We ran PBEsol on HSE06 geometries on the mean line of the regular Hf atoms inside the amorphous HfO2 in a stack of a-HfO₂ on a-SiO₂ (remark: one small model of the interface; the frozen core made Hf's shifts 21% too large in test molecules) and found that its spread (standard deviation) of initial-state 4f core-level shifts among hafnium atoms is 0.26 eV.
When the mean line of the regular Hf atoms 3 to 5.5 Å from the metal in the amorphous HfO2 in a stack of amorphous HfO2 between Ru(0001) electrodes is calculated with PBEsol on r²SCAN geometries (remark: one small model of the interface; the stack has a lower, rebuilt form; the frozen core made Hf's shifts 21% too large in test molecules), the spread (standard deviation) of initial-state 4f core-level shifts among hafnium atoms is 0.29 eV.
When the mean line of the regular Hf atoms inside the amorphous Hf0.5Zr0.5O2 in a stack of Hf₀.₅Zr₀.₅O₂ on Si(001) with an interfacial SiO₂ layer is calculated with PBEsol on HSE06 geometries (remark: one small model of the interface; the frozen core made Hf's shifts 21% too large in test molecules), the spread (standard deviation) of initial-state 4f core-level shifts among hafnium atoms is 0.22 eV.